Computed values

r2SCAN run on RePd5Si (P4/mmm) finished: net magnetic moment = 0.5 μB per atom